Computed values

We ran PBEsol at r2SCAN's lattice on a pair made of a carbon-for-aluminum substitution and a zinc-for-aluminum substitution in sapphire (Al₂O₃) (charge 0, C1 symmetry, local vibrational mode: the 3rd highest of 3, mostly of atoms other than the defect's C) (remark: its lab check passed, but had no case like this) and found that its harmonic wavenumber is 1035 cm-1.

We ran DFT (PBEsol) on the band of the bend of OH bonded to Si (the higher in wavenumber of 2 such; one mode per cell) at the reacting site after the step O-HfCl3* + N2H4 → O-HfCl2(NHNH2)* + HCl (earlier: HfCl4 binds at O-H and loses Cl as HCl) on hydroxylated α-cristobalite SiO₂(101) (single silanols, 4.9 OH/nm²) (slab model with a cell area of 1.6 nm²) (remark: such values missed their lab check in r2SCAN+rVV10; the product may have lower forms) and found that its harmonic wavenumber is 1101 cm-1.

We ran rev-vdW-DF2 on the band of the skeletal bend at Mo bonded to five C and O (mixed with the skeletal bend at O bonded to C and Hf; skeletal bend at C bonded to Mo and O; the 3rd highest in wavenumber of 3 such; one mode per cell) at the reacting site after the step Mo(CO)6 → Mo(CO)5* + CO on hydroxylated (1̄11) surface of monoclinic HfO₂ with 2.3 terminal OH/nm² and 2.3 bridging OH/nm² (slab model with a cell area of 1.3 nm²) (remark: such values missed their lab check in r2SCAN+rVV10; the product may have lower forms) and found that its harmonic wavenumber is 537 cm-1.

We ran PBEsol at r2SCAN's lattice on C on N's site next to P on Si's site in beta-Si3N4 (space group P63/m) (charge 0, C1 symmetry, local vibrational mode: the 2nd highest of 2, mostly of atoms other than the defect's P and C, in a phonon gap) (remark: its lab check passed, but had no case like this) and found that its harmonic wavenumber is 823 cm-1.